First-principles data

crystal, space group, method, electron band mass [mₑ]
Zn5Pb2S4Se3, "R3m, #160", DFT-r2SCAN, 0.92
HfSSe, P63mc, LDA+SOC, 0.50